We ran r²SCAN on rescaled PBEsol geometries on an isolated 0.42 nm thick (110) slab of platinum [Fm-3m] (3 ML, T = 300 K, I ∥ [001]) (remark: not checked against measurements) and found that its ballistic conductance per width is 7.79 G₀/nm, its ballistic conductance per cross-sectional area is 1.44 ×10¹⁵ S/m², its ratio to the bulk's ballistic conductance per area is 0.698, its ratio to the bulk's conductivity (at the same constant relaxation time) is 0.638 and its share of the ballistic conductance in the majority spin channel is 44 %.
When a free-standing 0.61 nm thick (100) film of Al3Sc [Pm-3m] (3 atomic layers, both faces Al-terminated, with 6 N atoms/nm² adsorbed in an ordered layer on the top face, 300 K, current along [010]) is calculated with DFT-r2SCAN (remark: not checked against measurements), the ballistic conductance per width is 2.90 G₀/nm, the ballistic conductance per cross-sectional area is 0.367 ×10¹⁵ S/m², the ratio to the bulk's ballistic conductance per area is 0.632, the ratio to the bulk's conductivity (at the same constant relaxation time) is 0.380 and the ratio to the clean film's ballistic conductance (along the same crystal direction) is 0.539.
When an isolated 1.94 nm thick (100) slab of rhodium aluminide [Pm-3m] (13 atomic planes, both outermost planes Al, [011] transport at 300 K) is calculated with DFT-r2SCAN (remark: not checked against measurements; magnetic here, unlike the bulk, perhaps spuriously), the ballistic conductance per width is 13.1 G₀/nm, the ballistic conductance per cross-sectional area is 0.523 ×10¹⁵ S/m², the ratio to the bulk's ballistic conductance per area is 1.27, the ratio to the bulk's conductivity (at the same constant relaxation time) is 1.02 and the share of the ballistic conductance in the majority spin channel is 66 %.
When an isolated 0.72 nm thick (100) slab of copper [Fm-3m] (4 atomic layers thick, top surface covered by an ordered nitrogen overlayer at 7.8 atoms nm⁻², T = 300 K, current ∥ [011]) is calculated with RPBE on rescaled r²SCAN geometries (remark: not checked against measurements), the ballistic conductance per width is 4.62 G₀/nm, the ballistic conductance per cross-sectional area is 0.487 ×10¹⁵ S/m², the ratio to the bulk's ballistic conductance per area is 0.436, the ratio to the bulk's conductivity (at the same constant relaxation time) is 0.327 and the ratio to the clean film's ballistic conductance (along the same crystal direction) is 0.432.